First-principles data

Compound; Symmetry; Case; Functional; Result; expt.
Ba6SnGeO2; Fm-3m; -; PBEsol; heat of formation -1.43 eV/atom; -
27R-silicon carbide; -; +3% axial strain along [1-100] at fixed cross-section; r²SCAN0; theoretical bandgap energy 3.72 eV; unstrained SiC (4H, P63mc): band gap = 3.2 eV (298 K)
SrTe; P63/mmc; -2.4% uniaxial strain along [11-20]; r2SCAN; "energy relative to the unstrained structure 3.332 meV atom⁻¹; σ (uniaxial, tension positive) -1.135 GPa"; -
strontium calcium arsenide SrCa2As2; P-3m1; keeping the SrCa2P2 lattice; HSE06; theoretical E_g^dir 2.639 eV; -